Computed values

We ran PBEsol on HSE06 geometries on F on O's site next to Mg on Ga's site in beta-Ga2O3 [C2/m] (charge +1, spin 1/2, on the O site with 3 Ga at a mean 1.91 Å and the Ga site with 6 O at a mean 2.00 Å, about C1 symmetry, nucleus: Ga with 4 O at 1.80 to 1.92 Å, 1.92 Å from the atom with the most spin) and found that its ⁶⁹Ga quadrupolar coupling constant CQ is 25.2 MHz and its Voronoi spin population of the atom is -0.003 electrons.
When Cd on Ga's site next to Mg on Ga's site in wurtzite GaN [P63mc] (charge -1, spin 1/2, about Cs symmetry, nucleus: Ga with 4 N at 1.93 to 1.96 Å, 5.12 Å from the atom with the most spin, mean of 2 alike) is calculated with DFT-HSE06, the ⁶⁹Ga quadrupolar coupling constant CQ is 4.64 MHz, the electric field gradient asymmetry parameter is 0.86, the Voronoi spin population of the atom is 0.002 electrons, the Np↑ − Np↓ in the atom's PAW sphere is 0.001 electrons and the d-orbital spin population in the atom's PAW sphere is 0.002 electrons.
When the Ga_Ti-Hᵢ associate in rutile TiO₂ [P4₂/mnm, tetragonal] (charge -1, spin 1/2, about C1 symmetry, nucleus: Ga with 6 O at 1.94 to 2.03 Å, part of the defect, 3.5 Å from the atom with the most spin) is calculated with DD-PBE0 on HSE06 geometries, the ⁶⁹Ga quadrupolar coupling constant CQ is -9.66 MHz and the Voronoi spin population of the atom is 0.000 electrons.
When Ga on Zr's site next to N on O's site in monoclinic ZrO2 [P21/c] (charge +3, spin 1/2, on the O site with 3 Zr at a mean 2.09 Å, about C1 symmetry, nucleus: Ga with 4 O at 1.86 to 1.97 Å and 1 N at 1.94 Å, part of the defect, 1.94 Å from the atom with the most spin) is calculated with PBEsol on HSE06 geometries, the ⁶⁹Ga quadrupolar coupling constant CQ is 29.1 MHz and the Voronoi spin population of the atom is 0.018 electrons.
We ran PBEsol on HSE06 geometries on Ga on Mg's site next to Sc on Mg's site in MgO [Fm-3m] (charge +1, spin 1/2, about C2v symmetry, nucleus: Ga with 4 O at 2.02 to 2.17 Å, part of the defect and with the most spin) (remark: this charge is never the stable one) and found that its ⁶⁹Ga quadrupolar coupling constant CQ is -5.28 MHz and its Voronoi spin population of the atom is 0.342 electrons.
When the Ga_Al-La_Al associate in alpha-Al₂O₃ (charge +2, spin 1, about C1 symmetry, nucleus: Ga with 5 O at 1.82 to 2.13 Å, part of the defect, 2.37 Å from the atom with the most spin) is calculated with PBEsol on HSE06 geometries, the ⁶⁹Ga quadrupolar coupling constant CQ is 28.1 MHz and the Voronoi spin population of the atom is -0.001 electrons.